Calculated properties

Crystal	Symmetry	Case	Theory	Remark	Energy of substitution [eV]
cubic HfRaO3	Pm-3m	Sr_Ra defect, 1 of 8 replaced	r2SCAN+rVV10	doubtful: it includes the strain energy of another functional's geometry	-0.14